DFT results

formula & space group & case & method & result \\
\hline
Cu4Ge2SeS5 & P1 & - & HSE12s & calculated band gap Eg 1.51 eV \\
MgAg2MnO4 & P2/m & neutral Ag-on-Mn antisite, 32-atom cell & PBEsol+DMFT & maximum dynamically screened moment of a d shell in the paramagnetic state 2.988 μ_B; maximum instantaneous local moment of a d shell 3.185 μ_B \\
ZnB2C8N8 & P-3m1 & - & SCAN+rVV10 & calculated band gap Eg 5.96 eV \\
Pb6SnSe4Te3 & Cm & - & DFT-PBEsol & unit-cell parameter a 7.616 Å; b-axis lattice constant 4.403 Å; unit cell dimension c 25.30 Å \\